Computed values

[r²SCAN] SnScH (P6̄m2): worst-axis resistivity scaling figure of merit ρ_0 × λ = 65.7 ×10⁻¹⁶ Ω m²
[r²SCAN] Pd₁₀YBa (Pmmm): worst-axis resistivity scaling figure of merit ρ_0 × λ = 21.7 ×10⁻¹⁶ Ω m²
[r²SCAN] YFe2In (Pmma): worst-axis resistivity scaling figure of merit ρ_0 × λ = 19.9 ×10⁻¹⁶ Ω m², current spin polarisation P = 49 %
[r²SCAN] PuSi (Pnma): worst-axis resistivity scaling figure of merit ρ_0 × λ = 45.8 ×10⁻¹⁶ Ω m², current spin polarisation P = -27 %